Simulation summary

| crystal | case | method | remark | result |
|---|---|---|---|---|
| thermal (plasma-free) ALD of Mo on the (110) face of molybdenum with each Mo((CH3)3CN)2(N(CH3)2)2 dose followed by a dose of N2H4 | doses: 10 Pa for 2 s then 100 Pa for 10 s, with 5 s purges | a mean-field microkinetic model on RPBE//rev-vdW-DF2 (worse than guessing on published processes) | this model missed its lab check; the model has no sink for the precursor's carbon, so any that stays limits growth; saturation is unsure, as dense layers rebuild the surface; no growth of Mo, with solid Mo2C favoured; that may be false, as this functional puts deposition too far uphill | net number of Mo atoms deposited per unit area per cycle at 200 °C 0.00 atoms/nm² |
| thermal atomic layer deposition of MoSi2 from MoF5 followed by SiH3N(CH3)2 on the Si-terminated (112) surface of tetragonal MoSi2 | doses: 10 Pa for 2 s then 100 Pa for 10 s, with 5 s purges | a mean-field microkinetic model on RPBE//rev-vdW-DF2 (worse than guessing on published processes) | this model missed its lab check; growth from the precursor alone may be false; saturation is unsure, as dense layers rebuild the surface; etching; that may be false, as this functional puts deposition too far uphill | net number of Mo atoms deposited per unit area per cycle at 400 °C -0.29 atoms/nm²; net number of Si atoms deposited per unit area per cycle at 400 °C -0.59 atoms/nm² |
| thermal ALD of Mo3Si on Si-terminated Mo3Si(110) using Mo(PF3)6, SiHCl3 and H2 in sequence | doses: 10 Pa for 2 s then 100 Pa for 10 s then 100 Pa for 10 s, with 5 s purges | a mean-field microkinetic model on r2SCAN+rVV10//rev-vdW-DF2 (worse than guessing on published processes) | this model missed its lab check; no growth of Mo3Si; that may be false, as this functional puts deposition too far uphill | net number of Mo atoms deposited per unit area per cycle at 100 °C 0.00 atoms/nm²; net number of Si atoms deposited per unit area per cycle at 100 °C 0.00 atoms/nm²; net number of Mo atoms deposited per unit area per cycle at 200 °C 0.00 atoms/nm²; net number of Si atoms deposited per unit area per cycle at 200 °C 0.00 atoms/nm²; net number of Mo atoms deposited per unit area per cycle at 300 °C 0.00 atoms/nm²; net number of Si atoms deposited per unit area per cycle at 300 °C 0.00 atoms/nm² |